DFT results

formula; system; functional; result
isolated neutral Tc–W atom pair; minimum-energy electronic state among those found; scalar-relativistic r2SCAN; "energy of the next electron configuration found above the lowest at 0.35 Å separation 0.13 eV; energy of the next electron configuration found above the lowest at 0.4 Å separation 0.10 eV; energy of the next electron configuration found above the lowest at 0.45 Å separation 0.12 eV; energy of the next electron configuration found above the lowest at 0.5 Å separation 0.25 eV; energy of the next electron configuration found above the lowest at 0.6 Å separation 0.79 eV; energy of the next electron configuration found above the lowest at 0.7 Å separation 0.39 eV"
isolated neutral Ne–Cr atom pair; minimum-energy electronic state among those found; scalar-relativistic r2SCAN; "energy of the next electron configuration found above the lowest at 1.5 Å separation 0.25 eV; energy of the next electron configuration found above the lowest at 1.6 Å separation 0.09 eV; energy of the next electron configuration found above the lowest at 1.8 Å separation 0.58 eV; energy of the next electron configuration found above the lowest at 2 Å separation 0.90 eV"
isolated neutral Ca–Mo atom pair; minimum-energy electronic state among those found; scalar-relativistic r2SCAN; "energy of the next electron configuration found above the lowest at 2 Å separation 0.27 eV; energy of the next electron configuration found above the lowest at 2.2 Å separation 0.45 eV; energy of the next electron configuration found above the lowest at 2.4 Å separation 0.29 eV; energy of the next electron configuration found above the lowest at 2.6 Å separation 0.05 eV; energy of the next electron configuration found above the lowest at 2.8 Å separation 0.44 eV"
isolated neutral Ga–Hg atom pair; minimum-energy electronic state among those found; scalar-relativistic r2SCAN; "energy of the next electron configuration found above the lowest at 1 Å separation 0.41 eV; energy of the next electron configuration found above the lowest at 1.2 Å separation 0.25 eV; energy of the next electron configuration found above the lowest at 1.3 Å separation 0.20 eV; energy of the next electron configuration found above the lowest at 1.4 Å separation 0.54 eV; energy of the next electron configuration found above the lowest at 1.5 Å separation 0.83 eV; energy of the next electron configuration found above the lowest at 2.2 Å separation 0.99 eV"
isolated system of two neutral lithium atoms; minimum-energy electronic state among those found; scalar-relativistic r2SCAN; "energy of the next electron configuration found above the lowest at 0.9 Å separation 0.37 eV; energy of the next electron configuration found above the lowest at 1 Å separation 0.34 eV; energy of the next electron configuration found above the lowest at 1.1 Å separation 0.28 eV; energy of the next electron configuration found above the lowest at 1.2 Å separation 0.18 eV; energy of the next electron configuration found above the lowest at 1.3 Å separation 0.07 eV; energy of the next electron configuration found above the lowest at 1.4 Å separation 0.07 eV"
isolated neutral Pd–Ag atom pair; minimum-energy electronic state among those found; scalar-relativistic r2SCAN; "energy of the next electron configuration found above the lowest at 1.1 Å separation 0.77 eV; energy of the next electron configuration found above the lowest at 1.2 Å separation 0.24 eV; energy of the next electron configuration found above the lowest at 1.3 Å separation 0.73 eV; energy of the next electron configuration found above the lowest at 1.6 Å separation 0.91 eV; energy of the next electron configuration found above the lowest at 1.8 Å separation 0.59 eV; energy of the next electron configuration found above the lowest at 2 Å separation 0.45 eV"
isolated neutral Se–Os atom pair; minimum-energy electronic state among those found; scalar-relativistic r2SCAN; "energy of the next electron configuration found above the lowest at 0.45 Å separation 0.79 eV; energy of the next electron configuration found above the lowest at 0.6 Å separation 0.94 eV; energy of the next electron configuration found above the lowest at 0.7 Å separation 0.91 eV; energy of the next electron configuration found above the lowest at 0.8 Å separation 0.87 eV; energy of the next electron configuration found above the lowest at 0.9 Å separation 0.84 eV; energy of the next electron configuration found above the lowest at 1 Å separation 0.58 eV"
an isolated pair of neutral Be and As atoms; lowest electronic state found; scalar-relativistic r2SCAN; "energy of the next electron configuration found above the lowest at 1.3 Å separation 0.45 eV; energy of the next electron configuration found above the lowest at 1.4 Å separation 0.12 eV; energy of the next electron configuration found above the lowest at 1.5 Å separation 0.61 eV; energy of the next electron configuration found above the lowest at 1.6 Å separation 0.98 eV; energy of the next electron configuration found above the lowest at 1.8 Å separation 0.37 eV; energy of the next electron configuration found above the lowest at 2 Å separation 0.12 eV"